Simulation summary

hexagonal AlN (aluminum nitride) in No. 186, decohesion at a (10-10) layer of boron atoms substituting for aluminum, B4 structure, planar density of boron atoms 1.62/nm², equivalent to 1 in 4 primitive cells of the plane, zero net cell charge, atomic layers 1.79 Å apart at the cleavage plane, each half ending in Al and N by r2SCAN meta-GGA (remark: not checked against measurements; may depend on the slab's thickness) => change in the relaxed work of separation per B atom (its segregation energy from the crystal to the new surface, negative if it embrittles) -2.39 eV, relative change in the relaxed work of separation (from the pure crystal's) -12.8 %, relaxed work of separation (both faces together) 4.22 J/m²